Calculated properties

* Nb₂Co₂GaSb [I4̄2d, no. 122]: GW (G0W0 from r2SCAN) theoretical band gap 1.02 eV
* defect chalcopyrite ZnAl₂Se₄(001)/tetragonal Cu₂CdGeSe₄(001): r2SCAN+rVV10 interface dipole 0.98 eV
* MnCrS₄ [C2/m, no. 12]: r2SCAN + spin-orbit coupling orbital moments (spins along b, Mn) 0.003 μB, orbital moments (spins along [−0.08 0 1], Mn) 0.002 μB, orbital moments (spins along [−0.08 0 1], Cr) -0.017 μB
* Ir2HfSn [P63/mmc]: r²SCAN quadrupole coupling size (Ir) 490 MHz, highest NQR line (Ir) 245 MHz
* Rb₄NpO₆ [R3̄c, no. 167]: HSE sizes of the largest moments within atomic spheres (O) 0.15 μB
* MnOF2 [P-1]: r2SCAN+U+rVV10 shifted to the HSE06 gap refractive index at 589 nm (at 28° from c) 1.40, refractive index at 589 nm (at 12° from a) 1.42, refractive index at 589 nm (at 29° from b) 1.51
* C₁₂H₁₆N₄Na [C2/c, no. 15]: r2SCAN+rVV10 energy above hull 154 meV/atom, cohesive energy 4.64 eV/atom
* La₁₂Co₆Au [Im3̄, no. 204], Au-197 Moessbauer spectrometry: r²SCAN quadrupole splitting (Au) -0.12 mm/s, field gradient Vzz (Au) -1.01 ×10²¹ V/m², field gradient's asymmetry (Au) 0.75
* BaAg2AsS4 [I222]: r2SCAN+rVV10 electrons per atom (filled shells, As 4p) 2.6, electrons per atom (filled shells, S 3p) 4.8, band centre from the valence band top (filled shells, S 3p) -3.69 eV
* Na3RuCl7 [Cm]: r2SCAN+rVV10 mean Bader basin volume (Na) 9.7 Å³, mean Bader basin volume (Ru) 12.5 Å³, mean Bader basin volume (Cl) 32.4 Å³
* Ba₃Pu₂O₅S₂ [Cmcm, no. 63]: r²SCAN theoretical band gap 0.89 eV
* Rb₃AgMg₂Cl₉ [P3̄m1, no. 164]: HSE sizes of the largest moments within atomic spheres (Ag) 0.42 μB
* quartz (SiO₂) [P3₂21, no. 154], (Al_Si + Al_Si) complex: HSE transition level above valence band (0/-1) 1.13 eV, transition level below conduction band (0/-1) 6.68 eV
* V₂MoMnB₄ [Pmm2, no. 25]: r2SCAN + spin-orbit coupling orbital moments (spins along a, Mn) 0.016 μB, orbital moments (spins along c, Mn) 0.010 μB
* NdBi(PO₄)₂ [I4̄m2, no. 119]: r²SCAN (remark: 4f levels left out) theoretical band gap with spin-orbit coupling 4.05 eV, theoretical least direct gap with spin-orbit coupling 4.09 eV
* AuAsTe₄ [C2/m, no. 12]: r2SCAN+rVV10 elastic constant (C22) 104 GPa, elastic constant (C23) 31.3 GPa